When Mg3BeAl4Si4C9 [Cmcm, orthorhombic] is calculated with DFT (LDA), the hydrogenic donor ionization energy E_D is 11.7 meV, the donor Bohr radius is 28.3 Å and the static permittivity ε_s in the screened Coulomb potential of a point charge is 22.0.